amorphous InGaZnO4, In atom (neighbours O at 2.15, 2.18, 2.19, 2.28, 2.29 and 2.34 Å; nearest metal Ga at 3.28 Å; 4.48 Å from the defect) at an O vacancy holding two H (charge +1; as one H on metal and a hydroxyl; the missing O was bonded to 1 In and 2 Ga; nearest metals Ga at 2.0 Å, Ga at 2.2 Å, In at 2.3 Å, Zn at 2.9 Å and Zn at 3.0 Å); LAK on r2SCAN geometries (remark: not checked against measurements; a learned potential made the glass; it may ionize in a larger cell; the isotropic part lacks core polarization; this form is never the stable one in HSE06); isotropic ¹¹⁵In hyperfine coupling 125 MHz; principal ¹¹⁵In hyperfine value (smallest in size) 124 MHz; principal ¹¹⁵In hyperfine value (middle in size) 124 MHz; principal ¹¹⁵In hyperfine value (largest in size) 126 MHz